Computed values

| compound | space group | theory | smallest principal value of the phonon-limited resistivity tensor at 300 K [uOhm cm] | resistivity anisotropy ρ$_{max}$/ρ$_{min}$ | phonon-limited resistivity at 77 K from the Ziman formula (r2SCAN) [uOhm cm] | r2SCAN relative temperature coefficient of the electron-phonon resistivity, d(ln ρ)/dT, at 300 K [% per K] | r2SCAN Drude scattering time τ at 300 K [fs] | r2SCAN plasma frequency [eV] |
|---|---|---|---|---|---|---|---|---|
| BiBa$_{2}$ | #139 | DFT-r2SCAN | 80.91 | 12.58 | 27.80 | 0.337 | 13.1 | 1.79 |